Relaxed structures from a DFT study of these cases:
- a Ga dangling bond (backed by two As and one O) with added NH2 near the interface of Al2O3 on cation-terminated In0.5Ga0.5As(001)
- a Ga dangling bond (backed by two As and one O) near the interface of Al2O3 on cation-terminated In0.5Ga0.5As(001)

They can include metastable forms and reference structures, such as a clean host or a free molecule. Learned potentials proposed many of the starting structures, and made any amorphous part.

A periodic cell (Al58As48Ga28H3In28NO98), relaxed in r2SCAN:
264
Lattice="11.849 0 0 0 11.7451 0 0.4268 0.5867 31.418" pbc="T T T"
In 0.464 0.114 0.039
In 6.54 5.626 0.015
Ga 9.113 3.137 0.097
O 7.904 10.605 0.115
Ga 2.664 3.318 0.232
In 11.449 6.61 0.259
In 6.158 0.066 0.45
Ga 8.996 9.284 0.838
Ga 2.924 9.178 0.852
As 4.399 4.747 1.518
As 7.669 1.819 1.661
As 10.278 4.721 1.658
As 7.555 7.477 1.74
As 1.692 1.67 1.817
As 1.566 7.475 1.829
As 10.568 10.788 1.883
As 4.444 10.638 2
In 0.076 3.231 3.12
In 5.948 3.283 3.081
Ga 9.046 0.378 3.227
Ga 3.131 6.097 3.191
Ga 8.909 6.089 3.241
In 6.026 8.976 3.281
In 0.108 9.128 3.317
Ga 3.03 0.363 3.388
As 1.716 4.65 4.638
As 7.662 10.555 4.629
As 4.486 1.812 4.72
As 10.337 1.855 4.719
As 7.549 4.646 4.698
As 4.363 7.609 4.737
As 10.323 7.587 4.679
As 1.714 10.564 4.795
In 6.066 0.264 6.139
In 0.126 6.145 6.122
Ga 8.988 9.093 6.137
In 11.92 0.33 6.169
Ga 3.069 3.236 6.163
Ga 8.953 3.249 6.191
In 6.008 6.157 6.177
Ga 3.059 9.102 6.234
As 1.702 1.776 7.638
As 10.356 4.71 7.629
As 7.614 7.65 7.628
As 10.336 10.566 7.621
As 7.621 1.749 7.653
As 4.414 4.693 7.651
As 1.681 7.62 7.653
As 4.451 10.579 7.65
Ga 3.068 0.304 9.099
Ga 8.992 0.283 9.108
In 6.025 3.232 9.116
In 11.944 3.234 9.114
Ga 3.058 6.16 9.103
Ga 9.001 6.19 9.084
In 6.026 9.105 9.13
In 11.923 9.102 9.103
As 10.362 1.745 10.586
As 4.424 1.77 10.585
As 1.68 4.732 10.579
As 7.643 4.726 10.56
As 4.435 7.598 10.58
As 10.352 7.625 10.6
As 1.675 10.584 10.554
As 7.634 10.569 10.593
In 6.07 0.339 12.048
Ga 3.051 3.265 12.012
Ga 9.013 3.262 12.02
Ga 3.022 9.071 11.971
In 11.951 0.284 12.087
In 6.072 6.178 12.082
In 11.952 6.174 12.103
Ga 8.982 9.087 12.06
As 4.408 10.537 13.362
As 1.667 1.857 13.496
As 7.66 1.851 13.51
As 4.447 4.688 13.502
As 10.328 10.542 13.541
As 10.374 4.672 13.571
As 7.675 7.618 13.597
As 1.682 7.684 13.559
Ga 3.088 0.308 14.748
Ga 3.081 6.164 14.928
In 6.015 9.186 14.899
Ga 9.013 0.36 14.95
In 6.009 3.232 15.031
In 11.949 3.251 15.132
Ga 9.048 6.107 15.097
In 11.823 9.025 15.085
As 1.617 10.752 16.213
As 4.544 1.482 16.318
As 7.489 10.795 16.333
As 4.512 7.619 16.374
As 1.827 4.728 16.481
As 10.395 1.657 16.592
As 7.672 4.583 16.578
As 10.418 7.461 16.708
Ga 2.926 9.119 17.404
Ga 8.785 9.131 17.515
Ga 3.125 2.911 17.613
In 6.396 6.486 17.798
In 0.446 0.486 18.075
Ga 8.882 2.878 18.111
O 1.562 8.052 18.134
In 6.098 0.409 18.298
In 0.613 6.216 18.306
O 7.399 8.181 18.395
O 1.689 2.114 18.563
O 4.37 3.331 18.947
O 7.859 1.538 18.969
H 10.647 4.243 19.1
O 2.826 10.059 19.094
O 8.763 10.184 19.135
N 9.734 3.977 19.464
H 9.196 4.84 19.528
O 3.405 6.024 19.497
O 4.345 0.703 19.587
Al 1.374 9.019 19.581
O 0.814 4.609 19.747
O 5.745 10.257 19.681
Al 4.616 4.836 19.788
O 6.103 5.837 19.79
Al 7.242 9.309 19.771
O 11.509 9.31 19.812
O 11.69 11.726 19.992
Al 1.244 2.935 20.054
Al 10.216 10.639 20.144
Al 4.064 10.797 20.161
O 11.83 6.932 20.446
Al 4.399 2.227 20.59
O 11.567 2.445 20.735
Al 7.996 1.449 20.794
O 6.258 2.163 20.929
O 2.285 8.312 20.927
Al 3.138 6.816 20.985
O 9.585 0.493 21.12
O 2.657 2.912 21.101
Al 0.514 5.493 21.235
O 7.229 8.207 21.193
Al 11.035 8.316 21.316
O 4.79 4.03 21.378
Al 6.234 6.711 21.368
O 9.628 9.526 21.414
O 8.491 3.037 21.604
Al 11.435 0.873 21.674
Al 10.273 3.308 21.66
O 3.219 10.59 21.801
Al 6.705 3.661 21.949
O 7.344 11.886 21.935
O 2.172 5.656 21.978
O 4.584 6.932 21.981
O 4.309 1.146 22.172
O 10.993 4.877 22.172
O 1.28 0.894 22.386
Al 3.113 4.077 22.437
O 6.95 5.426 22.362
O 9.921 7.358 22.44
Al 8.532 8.541 22.494
O 0.361 9.038 22.506
Al 2.178 9.229 22.455
Al 5.982 1.052 22.632
Al 8.99 11.485 22.817
Al 2.884 12.061 22.847
O 10.869 11.435 23.049
O 11.007 2.296 23.102
O 6.463 2.675 23.397
Al 10.314 5.975 23.437
O 1.63 3.75 23.585
O 2.898 8.084 23.624
Al 1.055 2.07 23.739
O 4.19 4.744 23.7
O 8.576 9.95 23.668
Al 3.833 6.551 23.805
O 7.627 7.681 23.822
Al 11.825 10.21 23.803
O 8.824 1.166 23.94
Al 7.306 5.984 24.042
O 1.817 10.326 24.051
O 8.976 5.184 24.233
O 2.821 1.277 24.361
O 11.769 6.339 24.41
O 6.183 12.175 24.39
Al 7.324 1.768 24.616
Al 1.205 5.1 24.717
O 5.306 6.804 24.733
Al 10.327 1.686 24.815
Al 8.19 8.929 25.095
Al 2.418 8.969 25.086
O 12.098 1.477 25.182
Al 5.072 4.628 25.24
O 6.829 4.778 25.245
O 2.652 5.934 25.244
O 11.04 9.536 25.22
O 6.37 9.526 25.394
O 9.48 7.565 25.563
O 10.261 3.353 25.733
Al 8.565 4.132 25.691
Al 11.411 7.752 25.683
Al 3.713 1.447 25.881
Al 5.412 8.144 25.897
Al 6.093 11.202 25.867
O 4.655 3.008 25.968
O 7.848 2.517 26.073
O 9.773 0.494 26.234
O 1.258 8.297 26.196
O 3.743 8.749 26.207
O 1.055 4.294 26.296
O 4.588 11.79 26.552
O 8.604 9.702 26.688
Al 10.301 10.503 26.673
Al 0.745 1.055 26.793
O 4.558 5.345 26.9
Al 2.64 5.095 27.009
O 11.158 6.546 27.033
O 12.115 11.175 27.025
O 2.402 1.481 27.11
Al 11.427 3.663 27.063
Al 9.393 6.637 27.052
O 6.593 7.457 27.082
O 8.758 5.018 27.248
O 6.965 12.045 27.203
Al 8.49 1.257 27.34
Al 2.613 8.087 27.587
Al 4.878 3.651 27.735
O 11.562 2.067 27.839
O 1.937 6.442 27.973
Al 7.648 8.827 28.028
Al 5.621 6.316 28.124
O 3.12 3.8 28.199
O 10.837 9.452 28.193
Al 12.125 6.197 28.434
O 4.182 7.55 28.395
O 6.071 9.698 28.433
Al 5.428 12.099 28.355
O 4.926 2.083 28.475
O 8.856 2.644 28.532
O 6.298 4.595 28.468
O 8.883 7.453 28.464
Al 12.223 10.426 28.591
Al 3.088 1.943 28.745
Al 8.045 4.196 28.712
O 11.76 4.486 28.67
O 1.968 9.522 28.672
O 9.254 12.028 28.79
O 3.719 11.895 29.143
Al 10.551 1.429 29.197
Al 10.012 8.474 29.448
Al 5.203 8.554 29.423
O 8.449 9.491 29.516
O 6.192 7.1 29.744
O 11.451 7.18 29.666
O 11.759 11.781 29.693
Al 3.027 10.465 29.754
Al 8.092 11.152 29.772
O 6.534 12.018 29.828
O 1.735 2.134 29.913
Al 0.649 3.537 30.007
O 8.344 4.735 30.427
O 10.905 2.677 30.56
O 4.184 9.372 30.576
H 4.143 3.281 30.681
O 1.493 4.658 31.056
O 10.479 8.816 31.169
O 2.141 10.775 31.241

A periodic cell (Al58As48Ga28H3In28NO98), relaxed in HSE06:
264
Lattice="11.849 0 0 0 11.7451 0 0.4268 0.5867 31.418" pbc="T T T"
In 6.516 5.635 0.032
In 0.503 0.103 0.077
Ga 9.092 3.129 0.08
O 7.872 10.581 0.124
Ga 2.673 3.305 0.241
In 11.422 6.607 0.278
In 6.147 0.051 0.459
Ga 2.931 9.166 0.848
Ga 8.971 9.268 0.842
As 4.398 4.733 1.526
As 7.653 1.808 1.658
As 10.264 4.704 1.657
As 1.691 1.673 1.836
As 1.549 7.474 1.825
As 7.534 7.463 1.758
As 10.559 10.771 1.877
As 4.442 10.625 2.013
In 0.055 3.221 3.126
In 5.939 3.264 3.084
Ga 9.033 0.366 3.221
Ga 3.11 6.085 3.187
Ga 8.897 6.072 3.247
In 6.011 8.962 3.297
In 0.091 9.117 3.319
Ga 3.021 0.347 3.4
As 1.691 4.641 4.636
As 7.643 10.546 4.629
As 4.475 1.803 4.723
As 10.321 1.84 4.716
As 7.525 4.633 4.696
As 4.344 7.592 4.735
As 10.31 7.576 4.678
As 1.689 10.551 4.795
In 6.046 0.251 6.138
In 0.101 6.131 6.121
Ga 8.967 9.08 6.136
In 11.897 0.315 6.167
Ga 3.045 3.224 6.161
Ga 8.929 3.233 6.186
In 5.982 6.139 6.174
Ga 3.033 9.083 6.23
As 7.592 1.738 7.647
As 1.67 1.764 7.631
As 4.391 4.681 7.647
As 10.328 4.697 7.619
As 1.649 7.606 7.648
As 7.582 7.636 7.618
As 4.427 10.565 7.637
As 10.315 10.555 7.617
Ga 3.037 0.285 9.087
Ga 8.963 0.272 9.101
In 5.995 3.218 9.109
In 11.908 3.22 9.101
Ga 3.024 6.144 9.1
Ga 8.964 6.172 9.076
In 5.991 9.087 9.116
In 11.894 9.087 9.097
As 1.641 10.568 10.546
As 10.33 1.738 10.577
As 4.396 1.751 10.565
As 1.634 4.714 10.566
As 7.596 4.717 10.557
As 4.4 7.591 10.569
As 10.321 7.607 10.581
As 7.59 10.556 10.57
In 6.031 0.318 12.031
Ga 3.005 3.233 11.988
Ga 8.973 3.254 12.012
Ga 2.984 9.055 11.973
Ga 8.934 9.066 12.026
In 11.919 0.276 12.069
In 6.015 6.164 12.076
In 11.915 6.162 12.089
As 4.376 10.528 13.36
As 1.641 1.824 13.487
As 7.605 1.834 13.49
As 4.37 4.675 13.473
As 10.285 10.523 13.489
As 10.341 4.663 13.553
As 7.612 7.623 13.571
As 1.639 7.663 13.555
Ga 3.054 0.279 14.772
Ga 8.972 0.325 14.901
Ga 3.006 6.116 14.949
In 5.954 9.171 14.906
In 5.912 3.204 14.974
Ga 8.98 6.104 15.046
In 11.783 9.04 15.04
In 11.939 3.247 15.097
As 1.587 10.699 16.231
As 4.487 1.499 16.346
As 7.431 10.802 16.32
As 4.469 7.571 16.361
As 10.384 1.617 16.485
As 7.556 4.599 16.469
As 1.716 4.736 16.533
As 10.344 7.496 16.632
Ga 2.822 8.979 17.415
Ga 8.733 9.14 17.491
Ga 3.063 2.947 17.647
In 6.365 6.485 17.803
Ga 8.877 2.957 17.883
In 0.432 0.513 18.019
O 1.464 7.91 18.162
In 6.116 0.462 18.289
In 12.075 6.111 18.314
O 7.371 8.177 18.392
O 1.639 2.131 18.616
N 9.953 4.296 18.751
O 7.915 1.621 18.906
O 4.356 3.325 18.962
O 2.818 9.951 19.087
O 8.767 10.168 19.126
H 9.352 4.878 19.329
H 10.582 3.83 19.396
O 3.503 6.04 19.515
O 4.36 0.691 19.59
Al 1.351 8.902 19.591
O 5.746 10.255 19.679
O 0.845 4.637 19.813
Al 4.659 4.821 19.802
O 6.163 5.801 19.796
Al 7.235 9.31 19.763
O 11.525 9.333 19.862
O 11.679 11.768 19.933
Al 1.229 2.963 20.114
Al 10.223 10.639 20.127
Al 4.052 10.766 20.114
O 11.771 6.941 20.474
Al 4.423 2.23 20.584
Al 8.079 1.502 20.732
O 11.511 2.521 20.824
O 6.328 2.197 20.889
Al 3.177 6.806 20.991
O 2.283 8.277 20.958
O 9.628 0.504 21.104
O 2.674 2.917 21.126
O 7.239 8.211 21.193
Al 0.533 5.535 21.272
O 4.826 4.014 21.389
Al 6.26 6.707 21.36
Al 11.028 8.343 21.35
O 9.619 9.552 21.421
O 8.634 3.116 21.488
Al 11.471 0.84 21.612
O 3.209 10.612 21.773
Al 6.745 3.686 21.908
O 7.414 11.934 21.902
Al 10.352 3.291 21.982
O 2.201 5.67 22.005
O 4.62 6.938 21.991
O 4.371 1.165 22.167
O 11.024 4.916 22.248
O 1.294 0.933 22.374
O 6.991 5.433 22.358
Al 3.129 4.083 22.454
O 9.921 7.392 22.476
Al 8.524 8.558 22.499
O 0.373 9.028 22.533
Al 2.19 9.239 22.457
Al 6.051 1.073 22.6
Al 9.037 11.484 22.789
Al 2.917 12.101 22.802
O 10.921 11.43 22.999
O 11.067 2.323 23.267
O 6.588 2.679 23.344
Al 10.329 6.04 23.498
O 1.655 3.749 23.61
O 2.93 8.104 23.626
O 4.214 4.762 23.698
O 8.589 9.963 23.667
Al 1.091 2.057 23.789
Al 3.85 6.565 23.795
O 7.634 7.686 23.836
Al 11.85 10.218 23.808
O 8.909 1.152 23.943
Al 7.343 5.979 24.039
O 1.832 10.328 24.051
O 9.007 5.171 24.243
O 2.844 1.287 24.344
O 11.801 6.365 24.444
O 6.243 12.193 24.369
Al 7.402 1.762 24.582
Al 1.227 5.107 24.73
O 5.303 6.806 24.757
Al 10.358 1.682 24.917
Al 8.211 8.942 25.095
Al 2.443 8.98 25.084
O 12.138 1.45 25.235
O 6.845 4.794 25.246
O 2.673 5.937 25.249
O 11.065 9.562 25.236
Al 5.079 4.698 25.253
O 6.392 9.549 25.403
O 9.515 7.566 25.546
Al 8.577 4.141 25.722
Al 11.444 7.775 25.705
O 10.28 3.36 25.798
Al 3.736 1.486 25.874
Al 5.431 8.164 25.902
Al 6.128 11.235 25.859
O 7.883 2.515 26.041
O 4.652 3.06 25.965
O 1.287 8.319 26.204
O 3.763 8.771 26.21
O 9.791 0.505 26.29
O 1.069 4.313 26.312
O 4.627 11.838 26.531
O 8.635 9.703 26.685
Al 10.326 10.51 26.694
Al 0.783 1.053 26.841
O 4.56 5.378 26.917
Al 2.653 5.115 27.018
O 2.435 1.498 27.114
Al 11.461 3.668 27.099
O 11.174 6.58 27.056
Al 9.411 6.662 27.054
O 6.603 7.481 27.09
O 12.136 11.182 27.064
O 6.992 12.058 27.216
O 8.749 5.059 27.256
Al 8.497 1.299 27.378
Al 2.638 8.105 27.588
Al 4.88 3.682 27.734
O 11.592 2.07 27.877
O 1.953 6.464 27.979
Al 7.666 8.849 28.027
Al 5.624 6.348 28.135
O 3.13 3.821 28.208
O 10.86 9.46 28.207
Al 12.145 6.214 28.45
O 4.198 7.579 28.401
O 6.099 9.713 28.446
Al 5.452 12.136 28.35
O 4.941 2.113 28.469
O 8.766 2.691 28.522
O 6.282 4.635 28.479
O 8.894 7.476 28.463
Al 0.406 10.412 28.611
Al 8.019 4.242 28.722
O 11.784 4.502 28.688
O 2.001 9.535 28.679
Al 3.112 1.966 28.751
O 9.271 12.085 28.845
O 3.749 11.912 29.131
Al 10.639 1.376 29.242
Al 5.226 8.574 29.426
Al 10.021 8.484 29.452
O 8.48 9.525 29.497
O 11.474 7.196 29.681
O 11.803 11.756 29.727
O 6.197 7.117 29.76
Al 3.064 10.486 29.751
Al 8.092 11.174 29.779
O 6.539 12.044 29.835
O 1.745 2.128 29.912
Al 0.66 3.531 30.019
O 8.323 4.759 30.443
O 10.906 2.675 30.556
O 4.208 9.388 30.578
H 4.147 3.241 30.692
O 1.504 4.638 31.072
O 10.451 8.791 31.183
O 2.176 10.787 31.236

A periodic cell (Al58As48Ga28H3In28NO98), relaxed in HSE06:
264
Lattice="11.849 0 0 0 11.7451 0 0.4268 0.5867 31.418" pbc="T T T"
In 0.464 0.107 0.043
In 6.503 5.624 0.025
Ga 9.088 3.139 0.089
O 7.878 10.593 0.113
Ga 2.647 3.307 0.227
In 11.429 6.602 0.264
In 6.15 0.05 0.465
Ga 2.906 9.167 0.829
Ga 8.971 9.269 0.827
As 4.397 4.718 1.524
As 7.657 1.806 1.663
As 10.27 4.706 1.656
As 7.537 7.458 1.742
As 1.68 1.658 1.814
As 1.551 7.465 1.821
As 10.558 10.767 1.871
As 4.435 10.611 1.997
In 0.061 3.211 3.119
In 5.944 3.261 3.088
Ga 9.04 0.36 3.222
Ga 3.122 6.08 3.182
Ga 8.901 6.072 3.24
In 6.012 8.953 3.284
In 0.095 9.113 3.311
Ga 3.022 0.34 3.383
As 1.708 4.625 4.625
As 7.652 10.53 4.62
As 4.484 1.784 4.714
As 10.336 1.827 4.717
As 7.542 4.625 4.696
As 4.36 7.578 4.736
As 10.322 7.567 4.673
As 1.701 10.539 4.789
In 6.061 0.236 6.129
In 0.124 6.119 6.106
Ga 8.981 9.068 6.132
In 11.913 0.3 6.169
Ga 3.061 3.206 6.155
Ga 8.949 3.222 6.188
In 6.003 6.127 6.178
Ga 3.048 9.069 6.228
As 1.697 1.742 7.632
As 7.612 1.717 7.643
As 4.414 4.656 7.644
As 10.369 4.679 7.612
As 1.667 7.584 7.645
As 7.61 7.62 7.622
As 4.452 10.544 7.633
As 10.333 10.535 7.619
Ga 3.067 0.261 9.087
Ga 8.985 0.254 9.105
In 6.017 3.19 9.11
In 11.941 3.199 9.105
Ga 3.05 6.119 9.094
Ga 9.014 6.158 9.067
In 6.019 9.073 9.118
In 11.91 9.06 9.099
As 7.663 4.678 10.523
As 1.674 10.534 10.536
As 4.43 1.714 10.578
As 10.369 1.71 10.579
As 1.679 4.68 10.577
As 4.432 7.56 10.559
As 10.351 7.587 10.605
As 7.618 10.538 10.582
Ga 3.051 3.199 12.008
Ga 9.017 3.226 12.016
In 6.106 6.146 12.014
Ga 3.013 9.018 11.965
In 11.956 0.233 12.064
In 6.064 0.291 12.063
In 11.962 6.128 12.097
Ga 8.964 9.061 12.055
As 4.532 4.616 13.421
As 4.392 10.486 13.365
As 1.66 1.784 13.507
As 7.668 1.804 13.509
As 10.336 10.509 13.519
As 10.352 4.664 13.567
As 1.671 7.644 13.562
As 7.629 7.598 13.572
Ga 3.194 6.127 14.801
Ga 3.046 11.945 14.793
In 5.987 9.151 14.918
Ga 9.014 0.302 14.951
In 6.025 3.177 15.039
In 11.841 3.132 15.085
Ga 9.052 6.161 15.09
In 11.745 8.949 15.095
As 2.059 4.404 16.183
As 4.642 1.321 16.298
As 1.573 10.626 16.259
As 7.495 10.741 16.34
As 4.473 7.556 16.39
As 10.405 1.572 16.641
As 7.697 4.55 16.559
As 10.426 7.391 16.739
Ga 2.891 9.05 17.54
Ga 8.811 9.071 17.491
Ga 3.238 2.683 17.619
In 6.437 6.468 17.758
In 0.502 0.397 18.126
Ga 8.908 2.866 18.127
In 1.706 5.791 18.209
O 1.532 7.837 18.211
In 6.173 12.085 18.328
O 7.399 8.159 18.403
O 1.713 2.091 18.578
O 7.87 1.543 18.998
O 4.364 3.343 18.958
O 3.113 10.001 19.03
H 10.595 4.371 19.059
O 8.774 10.158 19.128
N 9.751 3.991 19.479
O 3.404 6.009 19.535
O 4.403 0.729 19.603
H 9.133 4.79 19.587
Al 0.935 8.376 19.744
O 5.87 10.339 19.736
O 0.873 4.643 19.769
Al 4.664 4.815 19.812
O 6.088 5.865 19.778
Al 7.285 9.3 19.766
O 11.299 9.246 19.851
O 11.673 11.689 20.02
Al 1.278 2.931 20.065
Al 10.163 10.67 20.16
Al 4.137 10.801 20.15
Al 4.431 2.225 20.619
O 11.598 2.457 20.724
O 11.915 7.077 20.675
Al 8.004 1.472 20.819
O 2.301 8.33 20.891
O 6.277 2.199 20.957
O 9.592 0.537 21.126
O 2.683 2.926 21.115
Al 3.172 6.857 21.051
O 7.235 8.213 21.206
Al 0.531 5.529 21.255
O 4.804 4.051 21.4
Al 6.26 6.715 21.362
Al 10.915 8.417 21.47
O 9.537 9.662 21.531
O 8.506 3.071 21.604
Al 10.288 3.332 21.612
Al 11.437 0.886 21.676
O 3.258 10.62 21.799
Al 6.741 3.672 21.978
O 2.202 5.668 21.98
O 4.623 6.948 21.983
O 7.36 11.918 21.961
O 10.975 4.925 22.137
O 4.331 1.176 22.199
O 1.288 0.911 22.386
O 6.971 5.443 22.368
Al 2.179 9.285 22.403
Al 3.126 4.088 22.453
O 9.841 7.413 22.491
O 0.352 9.127 22.511
Al 8.441 8.599 22.561
Al 6 1.073 22.659
Al 9.002 11.473 22.818
Al 2.898 12.082 22.846
O 11.022 2.334 23.084
O 10.875 11.479 23.08
O 6.489 2.692 23.419
Al 10.297 5.999 23.432
O 1.626 3.779 23.58
O 2.881 8.098 23.574
Al 1.052 2.093 23.728
O 4.189 4.769 23.715
O 8.527 9.986 23.741
Al 3.813 6.568 23.84
Al 11.855 10.279 23.835
O 8.843 1.177 23.937
O 7.577 7.711 23.871
O 1.843 10.358 24.042
Al 7.306 6.004 24.055
O 8.972 5.214 24.243
O 2.821 1.305 24.36
O 11.754 6.361 24.394
O 6.197 12.195 24.41
Al 7.354 1.771 24.624
Al 1.191 5.123 24.716
Al 10.331 1.708 24.806
O 5.278 6.824 24.763
Al 2.416 8.976 25.046
Al 8.167 8.951 25.148
O 12.098 1.504 25.174
O 2.633 5.962 25.238
O 11.045 9.57 25.222
Al 5.073 4.655 25.252
O 6.828 4.803 25.251
O 6.358 9.554 25.444
O 9.475 7.597 25.574
O 10.264 3.38 25.728
Al 8.567 4.153 25.7
Al 11.401 7.785 25.681
Al 3.706 1.478 25.885
Al 5.403 8.165 25.926
Al 6.093 11.235 25.892
O 4.643 3.039 25.975
O 7.859 2.538 26.07
O 9.773 0.521 26.245
O 1.257 8.317 26.163
O 3.729 8.777 26.177
O 1.047 4.325 26.293
O 4.593 11.836 26.566
O 8.609 9.726 26.718
Al 10.299 10.531 26.68
Al 0.737 1.086 26.789
O 4.543 5.368 26.902
Al 2.63 5.121 27.009
O 11.158 6.577 27.028
O 12.109 11.208 27.021
O 2.394 1.505 27.11
Al 11.422 3.689 27.063
Al 9.394 6.663 27.059
O 6.607 7.471 27.088
O 6.964 12.08 27.224
O 8.759 5.045 27.251
Al 8.495 1.288 27.351
Al 2.609 8.121 27.557
Al 4.859 3.681 27.736
O 11.558 2.095 27.837
O 1.936 6.478 27.96
Al 7.662 8.842 28.05
Al 5.622 6.334 28.118
O 3.104 3.828 28.195
O 10.851 9.475 28.194
O 4.191 7.589 28.348
Al 12.128 6.222 28.428
Al 5.426 12.156 28.367
O 4.91 2.125 28.49
O 8.838 2.676 28.525
O 6.289 4.617 28.453
O 8.892 7.471 28.476
O 6.1 9.699 28.464
O 1.975 9.556 28.642
Al 12.231 10.454 28.58
Al 3.076 1.971 28.746
Al 8.031 4.22 28.712
O 11.764 4.512 28.664
O 9.248 12.064 28.807
O 3.722 11.923 29.142
Al 10.564 1.439 29.2
Al 10.028 8.493 29.449
Al 5.199 8.561 29.415
O 8.477 9.517 29.518
O 11.47 7.201 29.666
Al 3.033 10.486 29.735
O 11.766 11.8 29.688
O 6.155 7.093 29.754
Al 8.078 11.17 29.767
O 6.527 12.049 29.838
O 1.721 2.148 29.908
Al 0.636 3.55 30.004
O 8.311 4.742 30.434
O 10.888 2.697 30.547
O 4.168 9.374 30.555
H 4.128 3.275 30.67
O 1.483 4.656 31.059
O 10.466 8.797 31.178
O 2.141 10.782 31.219
